Calculated properties

Within HSE, InAsTe3 in P21/m is found to have an E_f of -0.12 eV atom⁻¹.
Within HSE, Mg2Ge3O8 in P4332 is found to have an E_f of -2.06 eV atom⁻¹.
Within r²SCAN, SrCu5P3 in Cmcm is found to have an E_f of -0.42 eV atom⁻¹.
Within r2SCAN+rVV10, Bi4CdSe7 in P21/m is found to have an E_f of -0.48 eV atom⁻¹.
Within HSEsol, MgS in F-43m is found to have an E_f of -1.57 eV atom⁻¹. In experiments on MgS (Fm-3m), the formation enthalpy is -346 kJ/mol, or -1.793 eV/atom (298.15 K).
Ba8In8O19 in Cm was studied in r2SCAN+rVV10, where its E_f equals -2.34 eV atom⁻¹.
Within HSE, CdS in P63mc is found to have an E_f of -0.77 eV atom⁻¹. In experiments on CdS (α (hexagonal), P63mc), the formation enthalpy is -162 kJ/mol (298 K).
Within r²SCAN, Al8SiO14 in Pmc21 is found to have an E_f of -3.17 eV atom⁻¹.